crystal, symmetry, method, calculated band gap [eV]
RbAgTe, I41md, HSE06, 1.21
InGaTeO6, P312, HSE06, 3.36
KNa2Bi3, Pmmm, r2SCAN+rVV10, 0.00
Li3WO3N, I-43m, HSE06, 3.05